compound  space group  case  functional  nearest-neighbor distance averaged over all atoms [Å]  vertical distance between the film's topmost and bottommost nuclei [Å]  minimum distance between any two atoms [Å]
Ti3Cr2N5  Immm, #71  (001) surface, 14.6 Å slab  DFT (r2SCAN)  2.053  13.32  1.983